Computed values

ZnSiSb2 (I-42d), (101) surface by r²SCAN -> ionization potential (IP) 4.58 eV
As3 In2 Pt1 Sr2(0001) surface (P-6m2, hexagonal) by r²SCAN -> surface formation energy 0.83 J/m^2
Ge3 In3 Li2(01-12) surface (P-3m1, trigonal) by PBEsol -> work function Φ 3.88 eV
Al1 Ba1 Ge1(20-23) surface (P63/mmc, hexagonal) by r²SCAN -> surface formation energy 0.69 J/m^2